Simulation summary

compound, case, functional, remark, thermodynamically stable charge state for all Fermi levels in the Si0.5Ge0.5 gap [e]
ordinary Si-Si bond with 2 additional fluorine atoms close to the interface between SiO2 and Si0.5Ge0.5(001) coherently strained to Si, distance from interface 1 into the Si0.5Ge0.5: 1.6 Å, r²SCAN, one site in one model; shallow levels aren't counted; its depth differs with its charge, 0.00
Ge on Si's site near the interface of pseudomorphic Si0.5Ge0.5 on Si(001), "7.5 Å into the Si from interface 1, at a site bonded to 4 Si", r²SCAN, one site in one model; shallow levels aren't counted, 0.00